Computed values

optB88-vdW//r²SCAN+rVV10 run on a-HfO2 (6.7 OH/nm²), reaction [C7H7N]H* + Hf(NMe2)4 → [C7H7N]Hf(NMe2)3* + HNMe2 (Hf(NMe2)4 = tetrakis(dimethylamido)hafnium) at a full inhibitor layer of p-toluidine (bound by toluidine + OH* → C7H8N* + H2O; 4.2 per nm²), 1.19 nm² supercell (remark: not checked against measurements; from a constrained structure, not a true saddle; one patch of a glass that a learned potential made) finished: transition-state energy (relative to the separated reactants) = 3.74 eV, activation barrier (from the adsorbed state) = 4.65 eV
optB88-vdW//r²SCAN+rVV10 run on bare Pt(111), reaction MoO2(acac)2 → MoO2(acac)* + acac* (MoO2(acac)2 = bis(acetylacetonato)dioxomolybdenum), 1.67 nm² cell (remark: r2SCAN+rVV10 missed its lab check on barriers; a lower path may exist; a structure isn't fully relaxed; its electronic state is in doubt; the saddle covers only part of the step) finished: transition-state energy (relative to the separated reactants) = -0.32 eV
HSE06-D3(BJ)//r²SCAN+rVV10 run on amorphous Al2O3 with 7.2 OH per nm², reaction MoCl5 → MoCl4* + Cl* at a full inhibitor layer of (dimethylamino)dimethyl(3,3,3-trifluoropropyl)silane (bound by SiMe2(C2H4CF3)(NMe2) + H* → SiC5H10F3* + C2H7N; 1.8 per nm²), 1.11 nm² cell (remark: not checked against measurements; an unconfirmed saddle; one patch of a glass that a learned potential made; other bonds change too; the slab has a lower form) finished: transition-state energy (relative to the separated reactants) = 0.03 eV, shift of the transition-state energy by the inhibitor (inhibited less uninhibited surface, each at its best site) = 1.99 eV
r²SCAN+rVV10 run on bare TiN(100), reaction Ru(tmm)(CO)3 → Ru(tmm)(CO)2* + CO* (Ru(tmm)(CO)3 = tricarbonyl(trimethylenemethane)ruthenium) at a full inhibitor layer of diethyl sulfide (bound by Et2S → C2H5S* + C2H5*; 2.2 per nm²), less one molecule per cell,, 1.78 nm² cell (remark: not checked against measurements; from a constrained structure, not a true saddle) finished: transition-state energy (relative to the separated reactants) = -0.70 eV, activation barrier (from the adsorbed state) = 0.43 eV, shift of the transition-state energy by the inhibitor (inhibited less uninhibited surface, each at its best site) = 0.07 eV
HSE06-D3(BJ)//r²SCAN+rVV10 run on dehydrated amorphous SiO2 with 1.4 free OH groups per nm² and strained, exposed Si atoms, reaction O-H* + Ru(tmm)(CO)3 → O-Ru(CO)3(tmm·H)* (Ru(tmm)(CO)3 = tricarbonyl(trimethylenemethane)ruthenium) at a full inhibitor layer of butanethiol (bound by BuSH → C4H9S* + H*; 0.7 per nm²), 1.45 nm² supercell (remark: not checked against measurements; from a constrained structure, not a true saddle; one patch of a glass that a learned potential made; the slab has a lower form; the true top may be higher) finished: transition-state energy (relative to the separated reactants) = 0.45 eV, shift of the transition-state energy by the inhibitor (inhibited less uninhibited surface, each at its best site) = 0.25 eV
optB88-vdW//r²SCAN+rVV10 run on bare cubic TaN(100), distorted, reaction HfCpCl3 → C5H4Cl3Hf* + H* (by C-H scission, on the surface's metal atoms; HfCpCl3 = trichloro(cyclopentadienyl)hafnium), 1.54 nm² supercell (remark: r2SCAN+rVV10 missed its lab check on barriers; a structure isn't fully relaxed; its electronic state is in doubt; the ideal slab's distortion is peculiar to this cell) finished: transition-state energy (relative to the separated reactants) = -2.12 eV
optB88-vdW//r²SCAN+rVV10 run on pristine W(110), reaction [C4H9S]* + Zr(NMe2)4 → NMe2* + [C4H9S]Zr(NMe2)3 (Zr(NMe2)4 = tetrakis(dimethylamido)zirconium) at a full inhibitor layer of butanethiol (bound by BuSH → C4H9S* + ½ H2; 6.1 per nm²), 1.48 nm² supercell (remark: not checked against measurements; an inhibitor lifts off the surface, over an unknown barrier; from a constrained structure, not a true saddle) finished: transition-state energy (relative to the separated reactants) = 7.21 eV, activation barrier (from the adsorbed state) = 7.89 eV
optB88-vdW//r²SCAN+rVV10 run on pristine Mo(110), reaction MoF6 → MoF5* + F* at a full inhibitor layer of butanethiol (bound by BuSH → C4H9S* + ½ H2; 5.9 per nm²), 1.54 nm² supercell (remark: not checked against measurements; the inhibitors move aside, over an unknown barrier; the top may be a constrained point on the way into the layer) finished: transition-state energy (relative to the separated reactants) = 0.21 eV, shift of the transition-state energy by the inhibitor (inhibited less uninhibited surface, each at its best site) = 2.96 eV
rev-vdW-DF2//r²SCAN+rVV10 run on amorphous Si2N2O with 1.7 NH2, 3.4 OH and 3.4 NH per nm², reaction N-H* + Ru(EtCp)2 → N-Ru(EtCp)* + EtCpH (Ru(EtCp)2 = bis(ethylcyclopentadienyl)ruthenium) at a full inhibitor layer of (dimethylamino)trimethylsilane (bound by SiMe3(NMe2) + H* → SiC3H9* + C2H7N; 2.5 per nm²), less one molecule per cell,, 1.18 nm² cell (remark: not checked against measurements; its edge-sharing tetrahedra may be unusually reactive; one patch of a glass that a learned potential made; the slab has a lower form) finished: transition-state energy (relative to the separated reactants) = 2.14 eV, activation barrier (from the adsorbed state) = 2.79 eV, shift of the transition-state energy by the inhibitor (inhibited less uninhibited surface, each at its best site) = 0.83 eV, reaction energy (from the separated reactants to the adsorbed products) = 1.75 eV, reaction energy (from the separated reactants to the separated products) = 2.50 eV
optB88-vdW//r²SCAN+rVV10 run on pristine Cu(111), reaction Cu(hfac)2 → Cu(hfac)* + hfac* (Cu(hfac)2 = bis(hexafluoroacetylacetonato)copper) at a full inhibitor layer of aniline (bound by aniline → C6H6N* + ½ H2; 5.4 per nm²), less one molecule per cell,, 1.48 nm² supercell (remark: not checked against measurements; a lower path may exist; from a constrained structure, not a true saddle; other bonds change too) finished: transition-state energy (relative to the separated reactants) = 3.90 eV, shift of the transition-state energy by the inhibitor (inhibited less uninhibited surface, each at its best site) = 5.65 eV
r²SCAN+rVV10 run on bare Ru(0001), reaction [C4H7O2]* + Ru(tmm)(CO)3 → [C4H7O2]Ru(tmm)(CO)2* + CO (Ru(tmm)(CO)3 = tricarbonyl(trimethylenemethane)ruthenium) at a full inhibitor layer of butanoic acid (bound by nPrCOOH → C4H7O2* + ½ H2; 6.3 per nm²), 1.57 nm² cell (remark: not checked against measurements; from a constrained structure, not a true saddle) finished: transition-state energy (relative to the separated reactants) = 5.33 eV, activation barrier (from the adsorbed state) = 5.69 eV
HSE06-D3(BJ)//r²SCAN+rVV10 run on amorphous MoO3 with 4.1 OH per nm² (a model of molybdenum's native oxide), reaction Hf(NMe2)4 → Hf(NMe2)3* + NMe2* (Hf(NMe2)4 = tetrakis(dimethylamido)hafnium) at a full inhibitor layer of 3-hexyne (bound by hexyne + H* → C6H11*; 2.7 per nm²), less one molecule per cell,, 1.46 nm² cell (remark: not checked against measurements; a surface atom is drawn up, over an unknown barrier; from a constrained structure, not a true saddle; one patch of a glass that a learned potential made) finished: transition-state energy (relative to the separated reactants) = -0.65 eV, shift of the transition-state energy by the inhibitor (inhibited less uninhibited surface, each at its best site) = 0.16 eV
HSE06-D3(BJ)//r²SCAN+rVV10 run on a-TiO2 (4.1 OH nm⁻²) holding the O-Ru(C5H5)* left by the reaction of bis(cyclopentadienyl)ruthenium with O-H*, which releases cyclopentadiene, reaction Ru(C5H5)* + H2 → RuH* + CpH, 1.46 nm² supercell (remark: not checked against measurements; a higher saddle may lie on the way; one patch of a glass that a learned potential made; the reference surface relaxed to a lower form) finished: transition-state energy (relative to the separated reactants) = 1.03 eV
r²SCAN+rVV10 run on disordered RuO2 layer on Ru(0001), with 3.8 OH per nm² (a model of ruthenium's native oxide), reaction O-H* + Hf(NMe2)4 → O-Hf(NMe2)3* + HNMe2 (Hf(NMe2)4 = tetrakis(dimethylamido)hafnium) at a full inhibitor layer of pyridine (bound by pyridine → pyridine*; 1.9 per nm²), less one molecule per cell,, 1.57 nm² supercell (remark: not checked against measurements; from a constrained structure, not a true saddle; one patch of a glass that a learned potential made) finished: transition-state energy (relative to the separated reactants) = -2.92 eV, shift of the transition-state energy by the inhibitor (inhibited less uninhibited surface, each at its best site) = 0.41 eV
optB88-vdW//r²SCAN+rVV10 run on pristine Rh(111), reaction Ru(tmm)(CO)3 → C7H5O3Ru* + H* (by C-H scission; Ru(tmm)(CO)3 = tricarbonyl(trimethylenemethane)ruthenium) at a full inhibitor layer of (dimethylamino)trimethylsilane (bound by SiMe3(NMe2) → SiC5H14N* + ½ H2; 2.0 per nm²), 0.99 nm² supercell (remark: not checked against measurements; its electronic state is in doubt; r2SCAN+rVV10's magnetism here may be an artefact) finished: transition-state energy (relative to the separated reactants) = 0.38 eV, activation barrier (from the adsorbed state) = 1.30 eV, shift of the transition-state energy by the inhibitor (inhibited less uninhibited surface, each at its best site) = 3.03 eV, reaction energy (from the separated reactants to the adsorbed products) = -0.13 eV
HSE06-D3(BJ)//r²SCAN+rVV10 run on hydroxyl-covered hexagonal La2O3(0001) (OH coverage 10.0 nm⁻²), reaction Hf(NMe2)4 → Hf(NMe2)3* + NMe2* (Hf(NMe2)4 = tetrakis(dimethylamido)hafnium), 1.20 nm² supercell (remark: r2SCAN+rVV10 missed its lab check on barriers; a lower path may exist; the slab has a lower form; the surface has many forms, and lower ones may exist) finished: transition-state energy (relative to the separated reactants) = -1.03 eV
HSE06-D3(BJ)//r²SCAN+rVV10 run on amorphous Si3N4 with 4.3 NH2 and 4.3 NH per nm², reaction [C8H18O3P]* + Ru(tmm)(CO)3 → [C8H18O3P]Ru(tmm)(CO)2* + CO (Ru(tmm)(CO)3 = tricarbonyl(trimethylenemethane)ruthenium) at a full inhibitor layer of octylphosphonic acid (bound by OctPO3H2 + NH2* → PC8H18O3* + NH3; 4.3 per nm²), less one molecule per cell,, 1.16 nm² cell (remark: not checked against measurements; a lower path may exist; a structure isn't fully relaxed; energies may be too low, as the slab itself rearranged; from a constrained structure, not a true saddle; its edge-sharing tetrahedra may be unusually reactive; one patch of a glass that a learned potential made; the reference layer relaxed to a lower form; the slab has a lower form) finished: transition-state energy (relative to the separated reactants) = 4.65 eV, activation barrier (from the adsorbed state) = 5.33 eV
RPBE//r²SCAN+rVV10 run on pristine Co(0001), reaction Ru(acac)3 → Ru(acac)2* + acac* (Ru(acac)3 = tris(acetylacetonato)ruthenium), 1.47 nm² supercell (remark: r2SCAN+rVV10 missed its lab check on barriers; from a constrained structure, not a true saddle) finished: transition-state energy (relative to the separated reactants) = 2.46 eV
rev-vdW-DF2//r²SCAN+rVV10 run on wurtzite CoO(0001) with 5.7 bridging OH per nm² (a model of cobalt's native oxide), reaction O-[C6H11]* + MoO2Cl2 → O-MoOCl2(O[C6H11])* at a full inhibitor layer of 3-hexyne (bound by hexyne + H* → C6H11*; 2.8 per nm²), 1.40 nm² cell (remark: not checked against measurements; an unconfirmed saddle; its electronic state is in doubt; this method nearly closes the oxide's gap) finished: transition-state energy (relative to the separated reactants) = 0.65 eV, activation barrier (from the adsorbed state) = 1.13 eV
HSE06-D3(BJ)//r²SCAN+rVV10 run on Si(100)-(2×1) surface with one NH2 and one H per dimer and all NH2 groups aligned on one side of the row, reaction N-H* + MoCl5 → N-MoCl4* + HCl at a full inhibitor layer of butanethiol (bound by BuSH + NH2* → C4H9S* + NH3; 3.4 per nm²), less one molecule per cell,, 1.18 nm² supercell (remark: not checked against measurements; from a constrained structure, not a true saddle; the products lie above the transition state) finished: transition-state energy (relative to the separated reactants) = -0.66 eV, shift of the transition-state energy by the inhibitor (inhibited less uninhibited surface, each at its best site) = 0.66 eV
r²SCAN+rVV10 run on clean CoSi2(111) whose top three atomic planes are Si, Co and Si, in that order, reaction [C5H14NSi]* + Ru(tmm)(CO)3 → [C5H14NSi]Ru(tmm)(CO)2* + CO (Ru(tmm)(CO)3 = tricarbonyl(trimethylenemethane)ruthenium) at a full inhibitor layer of (dimethylamino)trimethylsilane (bound by SiMe3(NMe2) → SiC5H14N* + H*; 2.7 per nm²), 1.10 nm² supercell (remark: not checked against measurements; from a constrained structure, not a true saddle) finished: transition-state energy (relative to the separated reactants) = 3.24 eV, activation barrier (from the adsorbed state) = 3.73 eV
rev-vdW-DF2//r²SCAN+rVV10 run on bare WC(0001) with W termination, reaction Ru(tmm)(CO)3 → C7H5O3Ru* + H* (by C-H scission; Ru(tmm)(CO)3 = tricarbonyl(trimethylenemethane)ruthenium) at a full inhibitor layer of aniline (bound by aniline → C6H6N* + ½ H2; 3.4 per nm²), less one molecule per cell,, 0.88 nm² supercell (remark: not checked against measurements; the layer has a lower form) finished: transition-state energy (relative to the separated reactants) = -1.26 eV, activation barrier (from the adsorbed state) = 0.34 eV, shift of the transition-state energy by the inhibitor (inhibited less uninhibited surface, each at its best site) = 4.03 eV, reaction energy (from the separated reactants to the adsorbed products) = -2.31 eV